Simulation summary

[r2SCAN+rVV10] fluorinated wurtzite ZnO(10-10), with 11.9 F per nm², surface F atom (bonded to Zr of the adsorbate; 0.1 Å below the adsorbate-free surface's top heavy atom; one of 2 alike) beside reacted ZrCl4 (split into Cl3F2Zr (with F2 from the slab, on O and Zn) and Cl (on Zn)), coverage 0.75 per nm² (remark: the surface is metastable, as it has a lower form; other products may be lower): F(surface)-Zr(adsorbate) bond distance = 1.93 Å